Simulation summary

Cu$_{2}$BiScSe$_{4}$ (space group I-42m) / vdW-DF3-opt2 / m$_{e}$*: 2.13 m₀
ordered Mg$_{0.4}$Zn$_{0.6}$S$_{0.4}$Se$_{0.6}$ (space group Imm2), +1% (010) biaxial strain / HSE06 / m$_{e}$*: 0.18 m₀
C$_{3}$H$_{12}$BN (space group R3m) / rVV10 / m$_{e}$*: 0.83 m₀
C$_{3}$H$_{3}$N$_{7}$S$_{3}$ (space group P-1) / HSE06+D3(BJ) (remark: doubtful) / m$_{e}$*: 1.39 m₀
SrSiF$_{6}$ (space group R-3), in the unit cell of SrGeF$_{6}$ / PBEsol / m$_{e}$*: 0.60 m₀
C$_{5}$H$_{5}$NSe$_{3}$ (space group P-1) / LDA / m$_{e}$*: 0.79 m₀
RbAu$_{2}$PSe$_{4}$ (space group I222) / PBEsol / m$_{e}$*: 0.64 m₀
PtSSe (space group P63mc), on the lattice of HfSSe / SCAN / m$_{e}$*: 0.34 m₀
WSe$_{2}$ (space group P-6m2), +3% (0001) biaxial strain / TM / m$_{e}$*: 0.44 m₀
ordered Cs$_{0.75}$Na$_{0.25}$S (space group Immm) / PBEsol+D3(BJ) / m$_{e}$*: 0.46 m₀
CH3N3O2Se (space group P-1), on the lattice of CH3N3O2S / r²SCAN+D3(BJ)-ATM / m$_{e}$*: 3.51 m₀
InScGe$_{2}$O$_{7}$ (space group C2) / MS1 / m$_{e}$*: 0.37 m₀
Cs$_{3}$ReO$_{4}$ (space group I-42m) / PBEsol+U / m$_{e}$*: 0.81 m₀
ordered HfSi$_{0.5}$Ge$_{0.5}$O$_{4}$ (space group Cmmm) / PBEsol / m$_{e}$*: 0.41 m₀
AlBNP (space group C2/m), in the unit cell of GaBNP / r²SCAN+rVV10 / m$_{e}$*: 0.47 m₀
C$_{10}$H$_{14}$MgN$_{4}$O$_{8}$ (space group P-1), under 2 GPa pressure / r²SCAN+D3(BJ) (remark: doubtful) / m$_{e}$*: 2.36 m₀
Fr$_{4}$CdP$_{2}$ (space group R-3m) / HSE06 / m$_{e}$*: 0.23 m₀
Ca$_{2}$MgO$_{2}$I$_{2}$ (space group C2/m) / PBEsol+D3(BJ) / m$_{e}$*: 0.32 m₀
Ba$_{2}$ZnO$_{3}$ (space group Immm) / PBEsol / m$_{e}$*: 0.58 m₀
BaCdTiSe$_{4}$ (space group P2$_{1}$/m) / EV93 (remark: doubtful) / m$_{e}$*: 2.73 m₀
ordered In$_{0.2}$Ga$_{0.4}$Al$_{0.4}$P (space group C222) / PBEsol (remark: doubtful: it relaxed to a cell whose proportions differ from the given one's by over 8%) / m$_{e}$*: 0.36 m₀
monoclinic WO3 (space group P21/c), +1.5% shear strain between [010] and [001] / r2SCAN / m$_{e}$*: 0.46 m₀ [expt.: unstrained WO3 (P21/c): electron mass 0.9 m_e (298 K, approximate value)]
ordered Sn$_{0.5}$Ge$_{0.5}$Se (space group Pm) / LDA / m$_{e}$*: 0.31 m₀
Na6Fe2O5 (space group Cm) / PBEsol (remark: doubtful) / m$_{e}$*: 8.44 m₀